Computed values

reaction Mo((CH3)3CN)2(N(CH3)2)2* → Mo((CH3)3CN)2(CH3NCH2)(N(CH3)2)* + H* on Mo(110) precovered with 1.1 (CH3)3CN per nm², slab area 1.75 × 10⁻¹⁴ cm² per cell
functional: harmonic transition-state theory on optB88-vdW//rev-vdW-DF2
remark: the same calculation in rev-vdW-DF2 missed its lab check on clean surfaces' barriers; an adsorbed state may be short-lived; may be too fast, as any rise to the separated fragments isn't counted
200 °C forward rate constant, log10(k/s⁻¹): 9.5
300 °C forward rate constant, log10(k/s⁻¹): 10.1
400 °C forward rate constant, log10(k/s⁻¹): 10.6

anatase TiO₂ (I4₁/amd, No. 141), Cu dopant on a Ti site (Cu_Ti), charge -2, spin 1/2, about C2v symmetry, nucleus: O with 2 Ti at 1.85 to 1.92 Å and 1 Cu at 1.98 Å, 1.98 Å from the atom with the most spin, mean of 2 alike
functional: HSE06
oxygen-17 hyperfine interaction tensor eigenvalue closest to zero: -31.3 MHz
¹⁷O principal hyperfine coupling constant (middle by magnitude): -31.8 MHz
¹⁷O A-tensor eigenvalue of largest magnitude: -51.2 MHz
core-polarisation term of the isotropic ¹⁷O HFCC: 4.63 MHz

InGaZnO₄ (amorphous), O atom (bonded to 1 In and 2 Ga; to 2 In and 2 Ga without the defect; 3.62 Å from the defect) at interstitial H (charge +1; as a hydroxyl; nearest metals Zn at 2.2 Å, Zn at 2.4 Å, Zn at 2.7 Å, In at 2.7 Å and In at 2.9 Å)
functional: r2SCAN
remark: such values missed their lab check; a learned potential made the glass
electric quadrupole coupling constant C_Q of the O-17 nucleus: -3.26 MHz
η_Q: 0.67

S vacancy (V_S) in an unsupported 2H-WS₂ monolayer
functional: r2SCAN+rVV10
lowest-energy charge state for a mid-gap Fermi level: 0.00 e

Mo₃Al intermetallic (Pm-3n, No. 223), Ti dopant on a Mo site (Ti_Mo)
functional: RPBE
remark: not checked against measurements
E_f − E_f,min for Ti sites, Mo-rich limit bounded by zero native defect formation energy: 0.59 eV
E_f − E_f,min for Ti sites, Al-rich limit bounded by zero native defect formation energy: 0.00 eV
formation energy relative to the most stable Ti site, at the midpoint of the chemical potential range: 0.00 eV

OH-terminated SiO₂(101) (α-cristobalite, single silanols, 4.9 OH nm⁻²), etch step (*O)2SnF2 + H2O(g) → (*O)SnF2(OH) + *OH (H2O breaking the Sn-O back bond; once the site has reacted with 1 HF; Sn in place of the reacting Si atom; the site also has a dative bond to *OH), simulation box with 1.63 nm² in-plane area
functional: r2SCAN+rVV10
r(Sn–O) (newly formed bond, product): 1.96 Å
r(O–H) (newly formed bond, product): 0.98 Å

InAl7N8 (Cm), As on N's site, an ordered alloy, on the 2a site with 4 Al neighbours at a mean 1.94 Å
functional: r2SCAN
QTAIM charge of the As atom with the defect in the +6 charge state: 1.31 e
QTAIM charge of the As atom with the defect in the +1 charge state: -1.72 e
QTAIM charge of the As atom with the defect in the 0 charge state: -2.28 e

substitutional nitrogen impurity (N_O) in an amorphous oxide of Ga and Zn in the atomic ratio 1:2, O site with d(O–Ga) = 1.87 Å and d(O–Zn) = 1.99, 2.20, 2.21 Å in the defect-free cell
functional: r2SCAN
remark: a learned potential made the glass; not checked against measurements, and a related check on crystals missed; one site in one model
O vacancy filling energy relative to ½N₂ (q = 0 empty, q = -1 filled, E_F at the CBM, negative if exothermic): -0.21 eV
O vacancy filling energy relative to ½N₂ (q = +2 empty, q = -1 filled, E_F at the CBM, negative if exothermic): -0.96 eV

aqueous cleavage of the Sb-O bond of Sb(OH)2-OSb(OH)2 (a cluster model of the native oxide of a III-V compound of Sb) by H2O2 (keeping its O-O bond), 3 additional explicit water molecules, 1 M etchant, associative mechanism
functional: ωB97M-V/C-PCM//B3LYP-D4
remark: this method missed its lab check
Gibbs energy change ΔG for forming the prereaction complex from the separated reactants at 25 °C: 21.8 kJ mol⁻¹
G(TS1) − ΣG(isolated reactants) at 25 °C (Sb–O bond formation and 2 H transfers): 73.3 kJ mol⁻¹
Gibbs free energy of the intermediate (adduct) relative to the separated reactants at 25 °C: 26.5 kJ mol⁻¹
G(product complex) − G(separated reactants) at 25 °C: 38.8 kJ mol⁻¹

wurtzite GaN (P63mc), Rh on Ga's site, net spin 2 μB at charge 0 and 3 μB at charge -1
functional: HISS
remark: such barriers missed their lab check, and real ones can be far lower
classical thermal barrier for electron capture from the 1D configuration-coordinate model, starting charge state 0: 0.45 eV
Marcus activation energy for electron capture by the defect in charge state 0: 0.48 eV
Marcus hole-capture barrier, q = -1: 0.70 eV

β-Si3N4(0001) with 6.0 F and 6.0 NH per nm², surface Si atom (bonded to F and 3 N; 1.3 Å below the surface's top heavy atom; one of 9 alike)
functional: HSE06 ΔSCF on r2SCAN+rVV10 geometries
remark: its lab check passed, but had no case like this
vacuum-referenced Si 2p3/2 core-level binding energy calibrated against one experimental peak: 107.52 eV
Si 2p3/2 BE shift from the substrate signal: 0.66 eV

CH₂CHC/HfSi(210) (Si termination, lattice parameters b < c < a)
functional: RPBE//rev-vdW-DF2
remark: the same calculation in rev-vdW-DF2 missed its lab check
formation energy referenced to gas-phase CH₄ and H₂: 3.86 eV

surface product of Ru(CpEt)2 + O-H* → O-Ru(CpEt)* + HCpEt on a-Al₂O₃ with 7.2 OH sites per square nanometer, reaction Ru(EtCp)* + H2 → RuH* + EtCpH, 1.11 nm² of surface per supercell
functional: ωB97M-V//r2SCAN+rVV10
remark: not checked against measurements; a lower path may exist; a structure isn't fully relaxed; one patch of a glass that a learned potential made; the reference surface relaxed to a lower form; the slab has a lower form
transition-state energy relative to the separated reactants: 1.24 eV

the reaction SiFI3* → SiI3* + F* on Si-terminated CoSi2(111)
functional: optB88-vdW//rev-vdW-DF2
remark: the same calculation in rev-vdW-DF2 missed its lab check; a lower path, on which other bonds change too, may exist; only an estimate, as no saddle converged; further bonds break past the saddle
E_TS − E_IS, with the adsorbed reactant as initial state: 1.30 eV
energy of the activated complex relative to the reactant in the gas phase: 0.50 eV

Si, defect pair of a Sn substitutional and the Si self-interstitial (Sn_Si–Siᵢ), q = +2
functional: r2SCAN
remark: such values missed their lab check; one k-point can split like atoms by about 0.3 eV; the frozen core may make Si's shifts 10 to 20% too large
average change in silicon 2p binding energy from its perfect-crystal value for 3 atoms 4.9 Å from the defect center (initial-state approximation): 0.45 eV

the reaction CH3C(O)N* → CH3CO* + N* on Co(0001)
functional: harmonic transition-state theory on RPBE//rev-vdW-DF2
200 °C forward rate constant, log10(k/s⁻¹): 1.6
300 °C forward rate constant, log10(k/s⁻¹): 3.5
400 °C forward rate constant, log10(k/s⁻¹): 4.8
log10 of the reverse rate constant in s⁻¹ at 300 °C, per site at unit coverages: 8.1